Calculated properties

crystal	space group	case	method	result
orthorhombic B2O3	Pbcn, No. 60	temperature: 300, bands: hse06, carriers: electrons, doping: 19	phonons at Γ and the response to a field (r2SCAN)	static dielectric constant used in AMSET 6.4; effective polar optical phonon energy ħω_po 136 meV
orthorhombic AlOF	Cmcm, No. 63	(121) slab	r2SCAN	surface energy per unit area 1.18 J m⁻²